HISS gives N on O's site near the interface of amorphous HfO2 on amorphous InGa3Zn2O8 (5.5 Å into the amorphous HfO2 from interface 1, at a site bonded to 4 Hf) (remark: one site in one model; a metastable level in HSE06; includes a wider rearrangement of the stack; the same calculation in HSE06 missed its lab check) a transition level above valence band of amorphous InGa3Zn2O8 (+3/+2) of 2.70 eV, a transition level above valence band of amorphous InGa3Zn2O8 (+2/+1) of 3.61 eV and a transition level above valence band of amorphous InGa3Zn2O8 (+1/0) of 2.91 eV. r2SCAN gives Sn_Ga defect near the interface between amorphous Al2O3 and the amorphous InGa3Zn2O8 beneath it (0.7 Å into the amorphous InGa3Zn2O8 from interface 1, at a site bonded to 4 O) (remark: one site in one model; one charge is only metastable; the glass itself may hold the carrier; the same calculation in HSE06 missed its lab check) a transition level above valence band of amorphous InGa3Zn2O8 (+1/0) of 2.33 eV.